DFT results

unsupported 8-cation-layer (110) slab cleaved from ferroelectric o-ZrO2 (Pca21), polar along c, each face carrying 3 × 2 F in place of 3 O per 37 Å² / r²SCAN+rVV10 (remark: not checked against measurements; it may have no barrier to the lower form; only metastable) / effective coordination number in cation layer 1 (counted from the surface, mean of both faces) 5.7 / effective coordination number in cation layer 2 (counted from the surface, mean of both faces) 6.9 / effective coordination number in cation layer 3 (counted from the surface, mean of both faces) 6.9 / effective coordination number in cation layer 4 (counted from the surface, mean of both faces) 6.6